Calculated properties

formula  symmetry  theory  remark  net magnetization [μ_B/atom]
rock salt CaS  Fm3̄m  HSE06 hybrid DFT  -  0.00
Ta2MoO6  P-31m  r²SCAN+U  -  0.00
hexagonal BiPO₄  P3₁21  r²SCAN+rVV10  -  0.00
Ba₅ZnIr₄O₁₈  P1  r2SCAN meta-GGA  -  0.00
LaCo₂  P6/mmm  r2SCAN meta-GGA  -  0.00
Ta16W11Os5  Im-3m  r2SCAN meta-GGA  -  0.00
La₄Sb₃  I4̄3d  r2SCAN meta-GGA  -  0.00
NpPd₂Si₂  I4/mmm  r2SCAN meta-GGA  -  0.00
CeTe₂S  Cmcm  r²SCAN+rVV10  the magnetic order is undecided  0.00
Mn₅Ga₂Si  Cmcm  r2SCAN meta-GGA  the magnetic order is undecided  0.00
ZnMn₂S₄  Fd3̄m  r2SCAN meta-GGA  -  1.14
La₂Pt₄B  P2₁/m  r2SCAN meta-GGA  -  0.00
Mg8In7RuF40  C2  r2SCAN meta-GGA  the magnetic order is undecided  0.05
Rh₃Zn₂Ga  Cmmm  r2SCAN meta-GGA  -  0.00
Th₂Ge  I4/mcm  r2SCAN meta-GGA  -  0.00
Pr7ScNb8O32  C2  HSE06 hybrid DFT  4f moments left out  0.00
La₃Ga₈  Immm  r2SCAN meta-GGA  -  0.00
BaSrZrNbO₆  F4̄3m  r²SCAN+rVV10  -  0.00
B31 RhGe  -  DFT-LDA  -  0.00
RbIn₁₁(PF₆)₁₂  P3̄m1  r2SCAN meta-GGA  -  0.00
nickeline (NiAs)  P6₃/mmc  r2SCAN meta-GGA  -  0.00
LiFeCl₄  P2₁/c  r²SCAN+U+rVV10  -  0.00
Y₂AsO  Pmmn  r2SCAN meta-GGA  -  0.00
Ta₃S₂  I4/mmm  r²SCAN+D4  -  0.00